IGZO (InGaZnO4) in P2/m, No. 10, antisite Zn on the Ga sublattice (ZnGa), Ga and Zn ordered in rows, charge 0, spin 1/2, about Cs symmetry, nucleus: In with 6 O at 2.15 to 2.25 Å, 3.15 Å from the atom with the most spin by DD-PBE0 on HSE06 geometries (remark: the isotropic part lacks core polarization) -> indium-115 isotropic HFC constant -12.5 MHz, ¹¹⁵In anisotropic HF coupling A_aniso (A∥ = A_iso + 2A_aniso) -0.40 MHz
bixbyite indium oxide, Sc dopant on an In site (ScIn), charge +1, spin 1/2, on the In site with 6 O at a mean 2.19 Å, about C1 symmetry, nucleus: In with 6 O at 2.14 to 2.35 Å, 2.35 Å from the atom with the most spin, mean of 2 alike by r²SCAN on HSE06 geometries (remark: the isotropic part lacks core polarization) -> indium-115 isotropic HFC constant -55.1 MHz, ¹¹⁵In anisotropic HF coupling A_aniso (A∥ = A_iso + 2A_aniso) 1.25 MHz